Relaxed structures from a DFT study of the etch step *Al + *NH2 + HF(g) → *Al-F + NH3(g) (HF turning NH2 into NH3; once the site has reacted with 1 HF) on AlN(10-10), with one OH on each top Al and one H on each top N

They can include metastable forms, forms that only their symmetry keeps from distorting, and reference structures, such as a clean host or a free molecule. Many lattices were held, and may come from another functional. Learned potentials proposed many of the starting structures, and made any amorphous part.

A slab (48 Al, 1 F, 25 H, 48 N and 12 O atoms), relaxed in r2SCAN+rVV10 with the first 66 atoms held:
134
Lattice="10.556 0 0 -4.6852 8.7729 0 0 0 27.5" pbc="T T F"
H 3.759 1.331 6
H 6.495 2.793 6.001
H -1.322 4.256 6
H 1.415 5.717 6.001
H 4.154 7.18 6
H -3.665 8.642 6.001
O 1.744 0.235 6.521
O 4.482 1.697 6.521
O 7.219 3.159 6.521
O -0.599 4.622 6.521
O 2.139 6.083 6.521
O 4.877 7.546 6.521
H 8.129 1.276 7.295
H 0.311 2.738 7.295
H 3.049 4.2 7.295
H 5.787 5.662 7.295
H -2.032 7.125 7.295
H 0.706 8.587 7.295
Al 1.382 0.71 8.15
N 8.305 0.917 8.241
Al 4.12 2.172 8.15
N 0.487 2.38 8.241
Al 6.857 3.634 8.15
N 3.225 3.842 8.241
Al -0.961 5.096 8.15
N 5.963 5.304 8.241
Al 1.777 6.558 8.15
N -1.856 6.766 8.241
Al 4.515 8.021 8.15
N 0.882 8.228 8.241
Al 6.636 0.75 9.088
N 3.014 0.944 9.072
Al -1.182 2.212 9.088
N 5.751 2.406 9.072
Al 1.556 3.675 9.088
N 8.489 3.868 9.072
Al 4.293 5.137 9.088
N 0.671 5.33 9.072
Al -3.525 6.599 9.088
N 3.409 6.792 9.072
Al -0.787 8.061 9.088
N -4.409 8.254 9.072
Al 0 -0.001 10.861
N 6.924 0.212 10.868
Al 2.738 1.462 10.861
N -0.894 1.675 10.868
Al 5.475 2.924 10.861
N 1.844 3.137 10.868
Al -2.343 4.386 10.861
N 4.582 4.599 10.868
Al 0.395 5.848 10.861
N -3.237 6.061 10.868
Al 3.133 7.31 10.861
N -0.499 7.523 10.868
Al 5.278 0.001 11.768
N 1.645 0.212 11.762
Al 8.015 1.463 11.768
N 4.383 1.675 11.762
Al 0.197 2.925 11.768
N 7.121 3.137 11.762
Al 2.935 4.387 11.768
N -0.697 4.599 11.762
Al 5.673 5.849 11.768
N 2.041 6.061 11.762
Al -2.145 7.311 11.768
N 4.778 7.523 11.762
N 0.479 2.404 13.547
Al 6.826 3.656 13.54
Al -0.975 5.12 13.543
Al 1.773 6.591 13.541
Al 1.37 0.737 13.553
N 8.298 0.94 13.554
Al 4.106 2.192 13.559
N 3.215 3.861 13.55
N 5.939 5.334 13.557
N -1.868 6.795 13.557
Al 4.503 8.04 13.557
N 0.867 8.261 13.559
N 8.492 3.849 14.415
N 0.682 5.325 14.425
Al 7.035 6.587 14.445
Al 6.655 0.737 14.468
N 3.005 0.938 14.482
Al -1.159 2.184 14.451
N 5.749 2.41 14.463
Al 1.576 3.648 14.452
Al 4.29 5.104 14.489
N 3.411 6.792 14.452
Al -0.778 8.044 14.462
N -4.401 8.271 14.482
Al 10.511 0.075 16.245
N 6.941 0.217 16.238
Al 2.712 1.54 16.241
N 1.806 3.16 16.223
Al 8.122 4.303 16.16
Al 0.521 5.874 16.181
N 7.309 6.001 16.188
Al 3.146 7.334 16.237
N -0.451 7.5 16.23
N -0.893 1.74 16.251
Al 5.424 2.951 16.252
N 4.544 4.597 16.271
N 4.379 1.624 17.081
N 7.106 3.076 17.106
N -0.816 4.81 17.067
Al 5.68 5.826 17.145
N 2.104 6.051 17.122
Al -1.798 6.636 17.138
N 4.821 7.512 17.068
Al 8.046 1.436 17.229
Al 0.618 8.747 17.171
N 1.516 0.463 17.299
Al 0.159 3.051 17.294
Al 2.865 4.318 17.403
H -2.79 8.455 17.878
H 4.262 1.975 18.039
H 6.953 3.496 18.031
H 1.811 6.491 18.01
H 4.6 7.824 18.023
H 1.22 1.068 18.074
H -0.859 4.825 18.094
O 1.372 3.684 18.54
F -0.855 2.624 18.675
O 8.041 0.628 18.787
O 3.931 4 18.812
O 6.195 5.455 18.769
O -2.142 7.058 18.76
O 0.873 8.146 18.769
H -2.91 6.567 19.115
H 5.486 4.959 19.214
H 1.676 8.522 19.166
H 1.098 3.904 19.435
H 8.543 1.105 19.455
H 3.457 3.741 19.606

A slab (48 Al, 2 F, 26 H, 48 N and 12 O atoms), relaxed in r2SCAN+rVV10 with the first 66 atoms held:
136
Lattice="10.556 0 0 -4.6852 8.7729 0 0 0 27.5" pbc="T T F"
H 3.759 1.331 6
H 6.495 2.793 6.001
H -1.322 4.256 6
H 1.415 5.717 6.001
H 4.154 7.18 6
H -3.665 8.642 6.001
O 1.744 0.235 6.521
O 4.482 1.697 6.521
O 7.219 3.159 6.521
O -0.599 4.622 6.521
O 2.139 6.083 6.521
O 4.877 7.546 6.521
H 8.129 1.276 7.295
H 0.311 2.738 7.295
H 3.049 4.2 7.295
H 5.787 5.662 7.295
H -2.032 7.125 7.295
H 0.706 8.587 7.295
Al 1.382 0.71 8.15
N 8.305 0.917 8.241
Al 4.12 2.172 8.15
N 0.487 2.38 8.241
Al 6.857 3.634 8.15
N 3.225 3.842 8.241
Al -0.961 5.096 8.15
N 5.963 5.304 8.241
Al 1.777 6.558 8.15
N -1.856 6.766 8.241
Al 4.515 8.021 8.15
N 0.882 8.228 8.241
Al 6.636 0.75 9.088
N 3.014 0.944 9.072
Al -1.182 2.212 9.088
N 5.751 2.406 9.072
Al 1.556 3.675 9.088
N 8.489 3.868 9.072
Al 4.293 5.137 9.088
N 0.671 5.33 9.072
Al -3.525 6.599 9.088
N 3.409 6.792 9.072
Al -0.787 8.061 9.088
N -4.409 8.254 9.072
Al 0 -0.001 10.861
N 6.924 0.212 10.868
Al 2.738 1.462 10.861
N -0.894 1.675 10.868
Al 5.475 2.924 10.861
N 1.844 3.137 10.868
Al -2.343 4.386 10.861
N 4.582 4.599 10.868
Al 0.395 5.848 10.861
N -3.237 6.061 10.868
Al 3.133 7.31 10.861
N -0.499 7.523 10.868
Al 5.278 0.001 11.768
N 1.645 0.212 11.762
Al 8.015 1.463 11.768
N 4.383 1.675 11.762
Al 0.197 2.925 11.768
N 7.121 3.137 11.762
Al 2.935 4.387 11.768
N -0.697 4.599 11.762
Al 5.673 5.849 11.768
N 2.041 6.061 11.762
Al -2.145 7.311 11.768
N 4.778 7.523 11.762
N 8.29 0.927 13.54
Al 6.828 3.661 13.536
Al -0.974 5.127 13.544
Al 1.762 6.592 13.547
Al 1.373 0.727 13.556
Al 4.105 2.189 13.553
N 0.482 2.405 13.555
N 3.22 3.868 13.555
N 5.962 5.345 13.566
N -1.867 6.797 13.567
Al 4.509 8.032 13.55
N 0.85 8.256 13.568
Al 6.643 0.729 14.449
Al 9.371 2.191 14.411
N 5.751 2.407 14.448
Al 1.572 3.669 14.447
N 8.482 3.855 14.396
N 0.676 5.341 14.436
N 3.411 6.791 14.446
N 3.009 0.947 14.471
Al 4.314 5.124 14.454
Al -3.483 6.573 14.511
Al -0.795 8.035 14.506
N -4.397 8.244 14.467
Al 10.493 0.046 16.21
N 6.922 0.204 16.221
Al 2.746 1.518 16.236
N 9.616 1.69 16.186
Al 5.457 2.948 16.228
N 1.854 3.172 16.246
Al 8.177 4.328 16.165
N 4.602 4.618 16.236
Al 0.409 5.877 16.218
Al 3.13 7.334 16.226
N -3.179 6.009 16.297
N -0.536 7.519 16.307
N -0.715 4.56 16.95
Al 8.01 1.427 17.148
N 4.403 1.649 17.073
Al 0.167 2.926 17.075
N 7.122 3.085 17.071
Al 2.963 4.406 17.141
N 2.06 6.051 17.071
N 4.806 7.498 17.074
N 1.477 0.53 17.187
Al 5.721 5.843 17.195
Al 0.615 8.748 17.18
Al -1.837 6.731 17.513
H -2.989 8.529 17.826
H 1.129 1.162 17.941
H 6.939 3.445 18.016
H -0.702 4.766 17.97
H 1.844 6.384 18.021
H 4.61 7.862 18.017
H 4.232 1.903 18.052
O 0.153 2.476 18.745
F -3.064 7.233 18.656
O 8.26 0.861 18.767
O 3.289 4.008 18.816
O 5.734 5.133 18.797
O -0.731 6.237 18.791
O 0.98 8.357 18.822
H 4.149 4.38 19.116
H 6.441 0.007 19.219
H 8.963 1.317 19.251
H 0.872 2.518 19.388
H 2.944 2.832 19.429
H -0.344 6.911 19.365
H 6.217 5.611 19.477
F 2.639 1.908 19.723

A slab (48 Al, 2 F, 26 H, 48 N and 12 O atoms), relaxed in r2SCAN+rVV10 with the first 66 atoms held:
136
Lattice="10.556 0 0 -4.6852 8.7729 0 0 0 27.5" pbc="T T F"
H 3.759 1.331 6
H 6.495 2.793 6.001
H -1.322 4.256 6
H 1.415 5.717 6.001
H 4.154 7.18 6
H -3.665 8.642 6.001
O 1.744 0.235 6.521
O 4.482 1.697 6.521
O 7.219 3.159 6.521
O -0.599 4.622 6.521
O 2.139 6.083 6.521
O 4.877 7.546 6.521
H 8.129 1.276 7.295
H 0.311 2.738 7.295
H 3.049 4.2 7.295
H 5.787 5.662 7.295
H -2.032 7.125 7.295
H 0.706 8.587 7.295
Al 1.382 0.71 8.15
N 8.305 0.917 8.241
Al 4.12 2.172 8.15
N 0.487 2.38 8.241
Al 6.857 3.634 8.15
N 3.225 3.842 8.241
Al -0.961 5.096 8.15
N 5.963 5.304 8.241
Al 1.777 6.558 8.15
N -1.856 6.766 8.241
Al 4.515 8.021 8.15
N 0.882 8.228 8.241
Al 6.636 0.75 9.088
N 3.014 0.944 9.072
Al -1.182 2.212 9.088
N 5.751 2.406 9.072
Al 1.556 3.675 9.088
N 8.489 3.868 9.072
Al 4.293 5.137 9.088
N 0.671 5.33 9.072
Al -3.525 6.599 9.088
N 3.409 6.792 9.072
Al -0.787 8.061 9.088
N -4.409 8.254 9.072
Al 0 -0.001 10.861
N 6.924 0.212 10.868
Al 2.738 1.462 10.861
N -0.894 1.675 10.868
Al 5.475 2.924 10.861
N 1.844 3.137 10.868
Al -2.343 4.386 10.861
N 4.582 4.599 10.868
Al 0.395 5.848 10.861
N -3.237 6.061 10.868
Al 3.133 7.31 10.861
N -0.499 7.523 10.868
Al 5.278 0.001 11.768
N 1.645 0.212 11.762
Al 8.015 1.463 11.768
N 4.383 1.675 11.762
Al 0.197 2.925 11.768
N 7.121 3.137 11.762
Al 2.935 4.387 11.768
N -0.697 4.599 11.762
Al 5.673 5.849 11.768
N 2.041 6.061 11.762
Al -2.145 7.311 11.768
N 4.778 7.523 11.762
N 8.292 0.927 13.545
N 0.481 2.403 13.549
Al 6.83 3.661 13.537
N 3.223 3.869 13.548
Al -0.977 5.127 13.542
Al 1.764 6.596 13.545
Al 1.374 0.726 13.557
Al 4.107 2.188 13.552
N 5.958 5.343 13.566
N -1.87 6.796 13.57
Al 4.511 8.032 13.555
N 0.849 8.257 13.574
Al 9.379 2.187 14.418
N 5.753 2.408 14.448
Al 1.571 3.674 14.427
N 8.486 3.851 14.398
N 0.674 5.347 14.429
Al 6.645 0.731 14.451
N 3.011 0.941 14.468
Al 4.31 5.121 14.46
Al -3.492 6.572 14.508
N 3.41 6.791 14.45
Al -0.798 8.032 14.512
N -4.396 8.248 14.476
Al 10.515 0.04 16.231
N 6.928 0.203 16.23
Al 2.749 1.534 16.225
N 9.633 1.689 16.204
Al 5.457 2.96 16.226
N 1.85 3.176 16.2
Al 8.184 4.336 16.164
N 4.589 4.619 16.243
Al 0.41 5.875 16.21
Al 3.135 7.325 16.233
N -3.194 6.004 16.287
N -0.541 7.514 16.331
N -0.703 4.567 16.952
Al 8.02 1.438 17.142
N 4.405 1.659 17.061
Al 0.19 2.945 17.059
N 7.128 3.089 17.065
N 2.055 6.049 17.083
N 4.806 7.498 17.083
N 1.501 0.543 17.211
Al 2.949 4.379 17.157
Al 5.713 5.834 17.221
Al 0.612 8.765 17.164
Al -1.91 6.768 17.507
H 1.151 1.216 17.945
H -2.94 8.597 17.898
H 4.187 1.969 18.018
H 6.928 3.455 18.005
H -0.754 4.79 17.969
H 1.837 6.353 18.04
H 4.621 7.853 18.031
F -3.206 7.19 18.624
O 0.336 2.501 18.74
O 8.256 0.884 18.776
O 3.043 3.761 18.771
O 5.685 5.061 18.788
O -0.883 6.219 18.834
O 1.039 8.476 18.844
H 6.554 0.109 19.157
H 1.067 2.897 19.238
H 8.939 1.318 19.302
H 3.786 4.094 19.291
H 4.465 0.015 19.495
H 6.154 5.523 19.489
F 3.501 0.215 19.644
H -1.079 6.637 19.677

A slab (48 Al, 2 F, 26 H, 48 N and 12 O atoms), relaxed in r2SCAN+rVV10 with the first 66 atoms held:
136
Lattice="10.556 0 0 -4.6852 8.7729 0 0 0 27.5" pbc="T T F"
H 3.759 1.331 6
H 6.495 2.793 6.001
H -1.322 4.256 6
H 1.415 5.717 6.001
H 4.154 7.18 6
H -3.665 8.642 6.001
O 1.744 0.235 6.521
O 4.482 1.697 6.521
O 7.219 3.159 6.521
O -0.599 4.622 6.521
O 2.139 6.083 6.521
O 4.877 7.546 6.521
H 8.129 1.276 7.295
H 0.311 2.738 7.295
H 3.049 4.2 7.295
H 5.787 5.662 7.295
H -2.032 7.125 7.295
H 0.706 8.587 7.295
Al 1.382 0.71 8.15
N 8.305 0.917 8.241
Al 4.12 2.172 8.15
N 0.487 2.38 8.241
Al 6.857 3.634 8.15
N 3.225 3.842 8.241
Al -0.961 5.096 8.15
N 5.963 5.304 8.241
Al 1.777 6.558 8.15
N -1.856 6.766 8.241
Al 4.515 8.021 8.15
N 0.882 8.228 8.241
Al 6.636 0.75 9.088
N 3.014 0.944 9.072
Al -1.182 2.212 9.088
N 5.751 2.406 9.072
Al 1.556 3.675 9.088
N 8.489 3.868 9.072
Al 4.293 5.137 9.088
N 0.671 5.33 9.072
Al -3.525 6.599 9.088
N 3.409 6.792 9.072
Al -0.787 8.061 9.088
N -4.409 8.254 9.072
Al 0 -0.001 10.861
N 6.924 0.212 10.868
Al 2.738 1.462 10.861
N -0.894 1.675 10.868
Al 5.475 2.924 10.861
N 1.844 3.137 10.868
Al -2.343 4.386 10.861
N 4.582 4.599 10.868
Al 0.395 5.848 10.861
N -3.237 6.061 10.868
Al 3.133 7.31 10.861
N -0.499 7.523 10.868
Al 5.278 0.001 11.768
N 1.645 0.212 11.762
Al 8.015 1.463 11.768
N 4.383 1.675 11.762
Al 0.197 2.925 11.768
N 7.121 3.137 11.762
Al 2.935 4.387 11.768
N -0.697 4.599 11.762
Al 5.673 5.849 11.768
N 2.041 6.061 11.762
Al -2.145 7.311 11.768
N 4.778 7.523 11.762
N 8.296 0.934 13.549
N 0.48 2.403 13.548
Al 6.84 3.657 13.548
Al -0.979 5.122 13.545
Al 1.76 6.588 13.548
Al 1.373 0.73 13.556
Al 4.108 2.198 13.553
N 3.219 3.874 13.551
N 5.955 5.332 13.555
N -1.872 6.792 13.557
Al 4.508 8.035 13.556
N 0.854 8.256 13.565
Al 6.643 0.736 14.447
Al 9.392 2.176 14.438
Al 1.569 3.671 14.429
N -2.055 3.848 14.434
N 0.661 5.342 14.447
N 3.409 6.79 14.439
N 3.011 0.947 14.465
N 5.751 2.412 14.454
Al 4.316 5.121 14.475
Al -3.506 6.563 14.475
Al -0.797 8.037 14.482
N -4.392 8.25 14.48
N 6.929 0.206 16.216
Al 2.765 1.529 16.227
N -0.873 1.655 16.228
Al 5.469 2.981 16.239
N 1.841 3.154 16.198
Al 8.194 4.377 16.199
Al 0.363 5.897 16.221
N 7.332 6.014 16.235
Al 3.118 7.317 16.216
N 4.591 4.628 16.256
N -0.568 7.537 16.288
Al 5.852 8.75 16.258
Al 8.033 1.42 17.143
N 4.418 1.663 17.083
Al 0.2 2.945 17.079
N 7.158 3.086 17.062
Al 2.946 4.375 17.148
N -0.698 4.585 17.068
N 2.035 6.037 17.057
N 4.76 7.49 17.087
Al 0.611 8.762 17.141
N 1.633 0.371 17.256
Al 5.738 5.859 17.346
Al -2.166 7.09 17.376
H 1.066 1.105 17.895
H 4.211 1.985 18.037
H 6.928 3.414 18.01
H -0.837 4.875 18.044
H 1.868 6.39 18.008
H 4.568 7.876 18.021
H 2.031 0.144 18.209
F -3.652 6.906 18.484
O 0.457 2.262 18.674
O 8.217 0.858 18.778
O 2.928 3.719 18.758
O 5.512 4.827 18.777
O 0.986 8.228 18.754
O -1.28 6.888 18.916
H -0.347 7.179 18.996
H 1.221 2.628 19.157
H 1.747 8.626 19.2
H 8.913 1.23 19.329
H 3.695 4.007 19.273
H 5.933 5.182 19.565
H -1.827 7.995 19.669
F 2.496 0.145 19.856

A slab (48 Al, 2 F, 26 H, 48 N and 12 O atoms), relaxed in r2SCAN+rVV10 with the first 66 atoms held:
136
Lattice="10.556 0 0 -4.6852 8.7729 0 0 0 27.5" pbc="T T F"
H 3.759 1.331 6
H 6.495 2.793 6.001
H -1.322 4.256 6
H 1.415 5.717 6.001
H 4.154 7.18 6
H -3.665 8.642 6.001
O 1.744 0.235 6.521
O 4.482 1.697 6.521
O 7.219 3.159 6.521
O -0.599 4.622 6.521
O 2.139 6.083 6.521
O 4.877 7.546 6.521
H 8.129 1.276 7.295
H 0.311 2.738 7.295
H 3.049 4.2 7.295
H 5.787 5.662 7.295
H -2.032 7.125 7.295
H 0.706 8.587 7.295
Al 1.382 0.71 8.15
N 8.305 0.917 8.241
Al 4.12 2.172 8.15
N 0.487 2.38 8.241
Al 6.857 3.634 8.15
N 3.225 3.842 8.241
Al -0.961 5.096 8.15
N 5.963 5.304 8.241
Al 1.777 6.558 8.15
N -1.856 6.766 8.241
Al 4.515 8.021 8.15
N 0.882 8.228 8.241
Al 6.636 0.75 9.088
N 3.014 0.944 9.072
Al -1.182 2.212 9.088
N 5.751 2.406 9.072
Al 1.556 3.675 9.088
N 8.489 3.868 9.072
Al 4.293 5.137 9.088
N 0.671 5.33 9.072
Al -3.525 6.599 9.088
N 3.409 6.792 9.072
Al -0.787 8.061 9.088
N -4.409 8.254 9.072
Al 0 -0.001 10.861
N 6.924 0.212 10.868
Al 2.738 1.462 10.861
N -0.894 1.675 10.868
Al 5.475 2.924 10.861
N 1.844 3.137 10.868
Al -2.343 4.386 10.861
N 4.582 4.599 10.868
Al 0.395 5.848 10.861
N -3.237 6.061 10.868
Al 3.133 7.31 10.861
N -0.499 7.523 10.868
Al 5.278 0.001 11.768
N 1.645 0.212 11.762
Al 8.015 1.463 11.768
N 4.383 1.675 11.762
Al 0.197 2.925 11.768
N 7.121 3.137 11.762
Al 2.935 4.387 11.768
N -0.697 4.599 11.762
Al 5.673 5.849 11.768
N 2.041 6.061 11.762
Al -2.145 7.311 11.768
N 4.778 7.523 11.762
N 8.291 0.936 13.549
Al 6.829 3.663 13.543
N 3.231 3.861 13.541
Al -0.982 5.127 13.54
Al 1.767 6.597 13.536
Al 1.371 0.724 13.558
Al 4.112 2.18 13.554
N 0.475 2.4 13.552
N 5.962 5.349 13.573
N -1.872 6.797 13.572
Al 4.506 8.037 13.551
N 0.851 8.256 13.568
Al 9.37 2.198 14.434
Al 1.58 3.667 14.407
N 8.476 3.87 14.421
N 0.684 5.329 14.396
N 3.41 6.791 14.443
Al 6.64 0.731 14.456
N 3.014 0.931 14.474
N 5.751 2.408 14.453
Al 4.309 5.118 14.453
Al -3.493 6.59 14.517
Al -0.785 8.017 14.518
N -4.407 8.256 14.472
Al 10.486 0.036 16.225
N 6.911 0.214 16.225
Al 2.734 1.543 16.218
N 9.629 1.704 16.226
Al 5.46 2.931 16.242
N 1.862 3.192 16.185
Al 8.175 4.37 16.193
N 4.593 4.596 16.231
Al 0.458 5.849 16.165
Al 3.117 7.341 16.222
N -3.203 6.074 16.331
N -0.489 7.451 16.306
Al 0.21 2.961 17.044
N -0.678 4.593 16.951
N 4.391 1.626 17.087
N 7.128 3.105 17.083
Al 2.963 4.383 17.146
N 2.08 6.031 17.061
N 4.785 7.499 17.075
N 1.445 0.553 17.185
Al 8 1.433 17.165
Al 5.674 5.824 17.191
Al 0.597 8.716 17.221
Al -1.829 6.746 17.513
H -2.696 8.704 17.804
H 1.097 1.16 17.955
H 4.19 1.956 18.04
H 6.955 3.467 18.029
H -0.861 4.737 17.967
H 1.849 6.43 17.987
H 4.581 7.845 18.024
F -1.685 8.045 18.659
O 8.226 0.815 18.759
O 0.52 2.69 18.763
O 3.065 3.747 18.763
O 5.685 5.219 18.811
O 1.077 8.148 18.777
O -2.032 5.603 18.877
H 1.38 3.048 19.076
H 1.883 8.558 19.128
H 3.75 4.124 19.331
H 6.51 5.332 19.301
H 8.522 1.37 19.501
H -1.781 5.972 19.729
H -0.51 2.696 19.823
F -1.277 2.646 20.436

A slab (48 Al, 2 F, 26 H, 48 N and 12 O atoms), relaxed in r2SCAN+rVV10 with the first 66 atoms held:
136
Lattice="10.556 0 0 -4.6852 8.7729 0 0 0 27.5" pbc="T T F"
H 3.759 1.331 6
H 6.495 2.793 6.001
H -1.322 4.256 6
H 1.415 5.717 6.001
H 4.154 7.18 6
H -3.665 8.642 6.001
O 1.744 0.235 6.521
O 4.482 1.697 6.521
O 7.219 3.159 6.521
O -0.599 4.622 6.521
O 2.139 6.083 6.521
O 4.877 7.546 6.521
H 8.129 1.276 7.295
H 0.311 2.738 7.295
H 3.049 4.2 7.295
H 5.787 5.662 7.295
H -2.032 7.125 7.295
H 0.706 8.587 7.295
Al 1.382 0.71 8.15
N 8.305 0.917 8.241
Al 4.12 2.172 8.15
N 0.487 2.38 8.241
Al 6.857 3.634 8.15
N 3.225 3.842 8.241
Al -0.961 5.096 8.15
N 5.963 5.304 8.241
Al 1.777 6.558 8.15
N -1.856 6.766 8.241
Al 4.515 8.021 8.15
N 0.882 8.228 8.241
Al 6.636 0.75 9.088
N 3.014 0.944 9.072
Al -1.182 2.212 9.088
N 5.751 2.406 9.072
Al 1.556 3.675 9.088
N 8.489 3.868 9.072
Al 4.293 5.137 9.088
N 0.671 5.33 9.072
Al -3.525 6.599 9.088
N 3.409 6.792 9.072
Al -0.787 8.061 9.088
N -4.409 8.254 9.072
Al 0 -0.001 10.861
N 6.924 0.212 10.868
Al 2.738 1.462 10.861
N -0.894 1.675 10.868
Al 5.475 2.924 10.861
N 1.844 3.137 10.868
Al -2.343 4.386 10.861
N 4.582 4.599 10.868
Al 0.395 5.848 10.861
N -3.237 6.061 10.868
Al 3.133 7.31 10.861
N -0.499 7.523 10.868
Al 5.278 0.001 11.768
N 1.645 0.212 11.762
Al 8.015 1.463 11.768
N 4.383 1.675 11.762
Al 0.197 2.925 11.768
N 7.121 3.137 11.762
Al 2.935 4.387 11.768
N -0.697 4.599 11.762
Al 5.673 5.849 11.768
N 2.041 6.061 11.762
Al -2.145 7.311 11.768
N 4.778 7.523 11.762
N 8.289 0.926 13.541
Al 6.829 3.662 13.535
Al -0.973 5.128 13.544
Al 1.762 6.593 13.547
Al 1.372 0.727 13.556
Al 4.105 2.189 13.552
N 0.481 2.406 13.554
N 3.219 3.868 13.555
N 5.961 5.345 13.566
N -1.866 6.798 13.568
Al 4.509 8.032 13.551
N 0.85 8.256 13.568
Al 9.37 2.19 14.41
N 5.752 2.406 14.444
Al 1.57 3.671 14.446
N 8.482 3.855 14.395
N 0.676 5.343 14.439
N 3.41 6.792 14.449
Al 6.643 0.728 14.45
N 3.008 0.947 14.471
Al 4.312 5.125 14.454
Al -3.483 6.574 14.51
Al -0.795 8.035 14.507
N -4.397 8.245 14.468
Al 10.496 0.048 16.211
N 6.919 0.202 16.225
Al 2.741 1.521 16.233
N 9.614 1.689 16.185
Al 5.457 2.949 16.221
N 1.848 3.174 16.242
Al 8.176 4.328 16.163
N 4.601 4.618 16.234
Al 0.413 5.878 16.224
Al 3.13 7.332 16.231
N -3.179 6.009 16.297
N -0.533 7.52 16.309
N -0.718 4.562 16.952
Al 8.01 1.426 17.149
N 4.397 1.656 17.071
Al 0.163 2.927 17.074
N 7.12 3.084 17.068
Al 2.965 4.395 17.145
N 2.064 6.046 17.083
N 4.808 7.499 17.075
N 1.478 0.535 17.196
Al 5.721 5.842 17.192
Al 0.611 8.755 17.187
Al -1.831 6.726 17.51
H -2.996 8.527 17.828
H 1.102 1.168 17.946
H 4.239 1.973 18.034
H 6.935 3.445 18.012
H -0.709 4.761 17.973
H 1.844 6.382 18.03
H 4.612 7.862 18.018
O 0.163 2.432 18.726
F -3.048 7.234 18.66
O 8.253 0.853 18.767
O 3.33 3.933 18.794
O 5.739 5.132 18.792
O -0.717 6.235 18.786
O 0.963 8.388 18.837
H 4.178 4.331 19.094
H 6.44 0.02 19.221
H 8.96 1.3 19.251
H -0.355 6.901 19.384
H 0.792 2.591 19.456
H 6.214 5.609 19.48
H 2.702 3.147 19.795
F 2.196 2.535 20.4

A slab (48 Al, 2 F, 23 H, 47 N and 12 O atoms), relaxed in r2SCAN+rVV10 with the first 66 atoms held:
132
Lattice="10.556 0 0 -4.6852 8.7729 0 0 0 27.5" pbc="T T F"
H 3.759 1.331 6
H 6.495 2.793 6.001
H -1.322 4.256 6
H 1.415 5.717 6.001
H 4.154 7.18 6
H -3.665 8.642 6.001
O 1.744 0.235 6.521
O 4.482 1.697 6.521
O 7.219 3.159 6.521
O -0.599 4.622 6.521
O 2.139 6.083 6.521
O 4.877 7.546 6.521
H 8.129 1.276 7.295
H 0.311 2.738 7.295
H 3.049 4.2 7.295
H 5.787 5.662 7.295
H -2.032 7.125 7.295
H 0.706 8.587 7.295
Al 1.382 0.71 8.15
N 8.305 0.917 8.241
Al 4.12 2.172 8.15
N 0.487 2.38 8.241
Al 6.857 3.634 8.15
N 3.225 3.842 8.241
Al -0.961 5.096 8.15
N 5.963 5.304 8.241
Al 1.777 6.558 8.15
N -1.856 6.766 8.241
Al 4.515 8.021 8.15
N 0.882 8.228 8.241
Al 6.636 0.75 9.088
N 3.014 0.944 9.072
Al -1.182 2.212 9.088
N 5.751 2.406 9.072
Al 1.556 3.675 9.088
N 8.489 3.868 9.072
Al 4.293 5.137 9.088
N 0.671 5.33 9.072
Al -3.525 6.599 9.088
N 3.409 6.792 9.072
Al -0.787 8.061 9.088
N -4.409 8.254 9.072
Al 0 -0.001 10.861
N 6.924 0.212 10.868
Al 2.738 1.462 10.861
N -0.894 1.675 10.868
Al 5.475 2.924 10.861
N 1.844 3.137 10.868
Al -2.343 4.386 10.861
N 4.582 4.599 10.868
Al 0.395 5.848 10.861
N -3.237 6.061 10.868
Al 3.133 7.31 10.861
N -0.499 7.523 10.868
Al 5.278 0.001 11.768
N 1.645 0.212 11.762
Al 8.015 1.463 11.768
N 4.383 1.675 11.762
Al 0.197 2.925 11.768
N 7.121 3.137 11.762
Al 2.935 4.387 11.768
N -0.697 4.599 11.762
Al 5.673 5.849 11.768
N 2.041 6.061 11.762
Al -2.145 7.311 11.768
N 4.778 7.523 11.762
Al 1.371 0.729 13.542
Al 4.121 2.204 13.531
Al 4.494 8.029 13.543
N 8.287 0.933 13.552
N 0.475 2.405 13.553
Al 6.839 3.659 13.551
N 3.218 3.876 13.555
Al -0.979 5.124 13.55
N 5.956 5.336 13.573
Al 1.761 6.59 13.554
N -1.869 6.795 13.563
N 0.857 8.254 13.571
N 3.037 0.946 14.406
Al 9.375 2.193 14.437
Al 1.555 3.686 14.433
N 8.486 3.862 14.434
N 0.662 5.354 14.449
N 6.149 8.233 14.431
Al 6.64 0.729 14.463
N 5.751 2.41 14.458
Al 4.31 5.119 14.478
Al -3.487 6.566 14.501
N 3.408 6.79 14.46
Al -0.789 8.026 14.501
Al 2.806 1.601 16.108
Al 10.461 0 16.157
N 6.908 0.203 16.247
N 9.641 1.645 16.215
Al 5.472 2.951 16.246
N 1.853 3.161 16.196
Al 8.217 4.367 16.224
Al 3.109 7.321 16.243
N 4.588 4.607 16.275
Al 0.363 5.858 16.25
N -3.187 6.049 16.3
N -0.571 7.526 16.325
F 1.567 0.463 16.645
N -0.656 4.483 17.014
N 4.377 1.646 17.076
Al 0.227 2.854 17.127
N 7.136 3.094 17.083
N 2.039 6.038 17.091
N 4.804 7.493 17.076
Al 8.012 1.429 17.169
Al 2.938 4.374 17.188
Al 5.717 5.828 17.214
Al 0.587 8.745 17.194
Al -2.043 7.009 17.511
H 4.158 2.036 18.008
H 6.946 3.478 18.022
H -0.782 4.86 17.984
H 1.843 6.389 18.039
H 4.633 7.862 18.022
F -3.164 7.883 18.477
O 8.212 0.834 18.786
O 0.456 2.357 18.77
O 3.154 3.741 18.773
O 5.995 5.194 18.785
O -1.222 6.211 18.84
O 0.864 8.238 18.825
H 0.804 1.494 19.014
H 2.37 3.411 19.229
H 1.598 8.657 19.293
H 8.816 1.302 19.372
H -0.638 6.776 19.363
H 6.45 5.692 19.469
